First-principles data

Task: estimate the GGA-PBE result for trigonal HfSeTe [P3m1].
Answer: density of states within about 0.2 eV of the Fermi level 0.217 states/eV per atom and mean Fermi velocity 4.196 10⁵ m/s

Q: What does GFN1-xTB (tight binding) give for hexagonal CGe2Si [P-6m2] (at 1.5 GPa)?
A: The lowest optical phonon at the zone centre (negative if imaginary) is -202.0 cm⁻¹.

Q: What does LDA give for fluorite-type nickel disilicide (+3% biaxial strain in the (001) plane)?
A: The calculated band gap is 0.00 eV.

Q: What does PBE+D3(BJ) give for 3R-niobium diselenide (-4.5% biaxial strain in the (0001) plane)?
A: The density of states within about 0.2 eV of the Fermi level is 0.845 states/eV per atom, the mean Fermi velocity is 2.545 10⁵ m/s, the energy relative to the unstrained cell is 56.48 meV/atom and the mean in-plane stress, positive in tension is -10.15 GPa.